{"compound": "(10-10) InTiHfN surface", "space_group": "#164", "system": "8.2 Å slab", "method": "DFT-HSE06", "N(E) within ~0.2 eV of E_F [states/eV per atom]": 0.594}
{"compound": "InGa3P3As", "space_group": "Cm", "method": "PBEsol0", "theoretical largest energy gap near the Fermi level [eV]": 2.420, "theoretical E_LUMO − E_HOMO [eV]": 2.420}
{"compound": "H-phase AlTi2C", "system": "cobalt at the titanium position (Co_Ti), 1-in-16 replacement", "method": "vdW-DF-cx", "remark": "doubtful: it includes the strain energy of another functional's geometry", "substitution energy [eV]": 2.26}
{"compound": "(1 1 1) Al2Y6O surface", "space_group": "#225", "system": "10.9 Å slab", "method": "HISS", "N(E) within ~0.2 eV of E_F [states/eV per atom]": 0.862}
{"compound": "Hf3Zr3CN3", "space_group": "Cm", "system": "Ta substituting for Hf (next to 3 N), 1 in 9", "method": "MS-B86bl", "N(E) within ~0.4 eV of E_F [states/eV per atom]": 0.450}
{"compound": "AgInSe2 (silver indium selenide)", "space_group": "#166", "method": "DFT-PBEsol", "N(E) within ~0.4 eV of E_F [states/eV per atom]": 0.356}
{"compound": "TaHfS3Se", "space_group": "#6", "method": "DFT (LDA)", "theoretical electronic band gap [eV]": 0.00}
{"compound": "ordered AlP0.5As0.5", "space_group": "#146", "system": "germanium at the aluminum position (Ge_Al) (site 3 of 4), 1-in-16 replacement", "method": "MS-B86bl", "net magnetic moment of the simulation cell (spin only) [μ_B]": 1, "maximum site-projected spin moment [μ_B]": 0.107}